Simulation summary

Crystal & Symmetry & System & Theory & Electronic DOS in a window of about ±0.4 eV centered on the Fermi energy [states/eV per atom] \\
\hline
Zn6Zr2Ca & P6/mmm, #191 & neutral Zr monovacancy, 27-atom cell & DFT (LDA) & 0.703 \\
Ti8SiC3 & R-3m & - & DFT (r2SCAN) & 0.654 \\